First-principles data

Task: estimate the DFT-LDA result for Hf substituting for Ti in C54 TiSi2 (space group Fddd) (1 in 12).
Answer: density of electronic states g(E) within roughly 0.4 eV on either side of the Fermi level 0.364 states/eV per atom

Q: What does PW91 give for B2 cobalt aluminide?
A: The calculated Eg is 0.0 eV.
In the lab, it shows a band gap of 0 eV (metallic, no gap).

Q: What does r2SCAN meta-GGA give for a thin (110)-oriented layer of magnesium oxide (MgO) (~10 Å thick)?
A: The EA is 2.3 eV.

Task: estimate the DFT (PBEsol) result for a (100) slab of indium oxide (In2O3) (space group C2/m) (11.6 Å thick film).
Answer: EA 5.7 eV
As measured, In2O3 (Ia-3) has an electron affinity of 4.5 eV.

Q: What does DFT (PBEsol) give for Heusler Co2MnSi (space group Fm-3m)?
A: The density of electronic states g(E) within roughly 0.2 eV on either side of the Fermi level is 0.300 states/eV per atom, the average band velocity magnitude at EF is 5.189 10⁵ m/s, the spin polarization P close to the Fermi level is 97.04 % and the max. atomic spin moment ms is 2.932 Bohr magnetons.
Experimentally, it has an ordered moment of 3.6 μB (L21, for Mn).

Q: What does DFT-LDA give for a (010) slab of W2GeSi3 (space group Amm2) (6.9 Å thick film)?
A: The E_vac − EF is 4.5 eV.

Task: estimate the DFT (PBEsol) result for the (010) surface of BiSb3SeTe5 (space group Cm) (6.4 Å film).
Answer: average nearest-neighbor distance 2.828 Å, vertical distance between the film's topmost and bottommost nuclei 5.718 Å and smallest interatomic separation 2.579 Å

Task: estimate the rev-vdW-DF2 result for a sheet of rucklidgeite (PbBi2Te4) (space group R-3m) (2 layers).
Answer: ionisation energy 5.2 eV

Q: What does PBE+D3(BJ) give for a (001) slab of B1 lithium chloride (7.6 Å thick film)?
A: The ionisation energy is 6.9 eV.

Q: What does DFT (PBEsol) give for Si2CN4 (space group Aea2)?
A: The volume is 13 Å3/atom.

Q: What does DFT-LDA give for Mg4CdCuO6 (space group P2/m)?
A: The unit-cell parameter a is 5.261 Å, the b-axis length is 2.962 Å, the c-axis length is 7.539 Å and the lattice parameter β (conventional cell) is 94.69 °.

Q: What does DFT (PBE) give for a (010) slab of chromium arsenide (CrAs) (space group Pnma) (5.4 Å thick film)?
A: The density of electronic states g(E) within roughly 0.4 eV on either side of the Fermi level is 0.663 states/eV per atom, the spin polarization P close to the Fermi level is 40.68 % and the max. atomic spin moment ms is 2.861 Bohr magnetons.